DFT results

Cd5S2Se3 (space group No. 139) / PET-MAD-S 1.6 (machine-learned potential) / atomic volume: 21.8 Å³ per atom